DFT results

1. TiSi2 in Cmcm, V migration by the vacancy mechanism, on Ti's site, paired with a vacancy of Ti, axes a < c < b: DFT-r2SCAN Q_Bader(V), lowest-energy state 0.91 e, μ(V) in the lowest-energy state 0 Bohr magnetons, ground-state relaxation volume -9.1 Å^3, nearest vanadium-silicon separation in the lowest-energy state 2.51 Å